Calculations on SnCuO₂ (space group No. 99) with SevenNet-0 (machine-learned potential) (remark: doubtful: it includes the strain energy of another functional's geometry) yield a formation energy of -0.90 eV per atom.

With GGA-PBE, we obtain for a thin (110)-oriented layer of YCu (about 7 Å thick, with Gd for the outermost Y) a work function of 3.10 eV.

With GGA-PBE, we obtain for a thin (10-10)-oriented layer of titanium (about 11 Å thick) a lattice constant a of 2.831 Å, a lattice constant b of 4.580 Å, a mean distance to the nearest neighbour of 2.638 Å and a height between the outermost atoms of 8.905 Å.

With PBEsol+D3, we obtain for ordered Mg₀.₂₅Zn₀.₇₅O (space group No. 38) a hole mass (harmonic mean over directions) of 0.645 m_e.